Simulation summary

crystal  case  method  remark  initial-state O 1s binding-energy shift (relative to its element's mean in the defect-free film) [eV]  initial-state O 1s binding-energy shift (relative to the same atom without the defect) [eV]
amorphous InGaZnO₄ quenched at 3 K/ps  O atom (bonded to 1 In and 2 Ga; to 2 In and 2 Ga without the defect; 3.87 Å from the defect) at interstitial H (charge -1; as a hydroxyl; nearest metals Ga at 2.4 Å, Ga at 2.4 Å, In at 2.6 Å, In at 2.7 Å and In at 2.9 Å)  DFT-r2SCAN  not checked against measurements; a learned potential made the glass; metals trap two of the electrons, and in HSE06 such forms are almost never as stable as charge +1; without the cell's charged background, about 0.2 eV higher per unit of positive charge; with the core hole its sign may differ  0.05  -0.05